chlorinated monoclinic HfO2(-111), with 2.3 terminal Cl and 6.9 bridging Cl per nm², (cyclopentadienyl)tris(dimethylamido)hafnium adsorbed, 1.31 nm² cell by r2SCAN+rVV10 (remark: includes the strain of a crowded layer) => shortest hydrogen–chlorine distance, from the molecule to the surface 2.79 Å, total Bader charge of the adsorbed molecule 0.04 e